DFT results

Task: estimate the r2SCAN result for the (100) α'-Sr2SiO4 surface (Pnma) (terminated by Sr over O, 2 O, Si and Sr2O2).
Answer: filled surface states above valence top 0.73 eV, empty surface states below conduction bottom 1.11 eV and tensile surface stress averaged over directions 0.3 N/m

Task: estimate the r2SCAN result for the (10-1) surface of La2SiO5 (P21/c) (ending in O over O and La).
Answer: filled surface states above valence top 0.61 eV and tensile surface stress averaged over directions 0.4 N/m

Task: estimate the r2SCAN result for the (111) AgPdF6 surface (P-1) (terminated by 0.5 F (out of AgPdF2) over a half-occupied layer of F, a half-occupied layer of AgPdF2, a half-occupied layer of F, 2 F, AgPdF1.5 (out of AgPdF2) and 2 F).
Answer: filled surface states above valence top 0.15 eV, empty surface states below conduction bottom 0.19 eV and tensile surface stress averaged over directions 0.2 N/m

Q: What does r2SCAN+U give for the (101) surface of CaCr2O4 (Pnma) (ending in O over O and Cr)?
A: The filled surface states above valence top is 0.85 eV, the empty surface states below conduction bottom is 1.33 eV and the tensile surface stress averaged over directions is 0.1 N/m.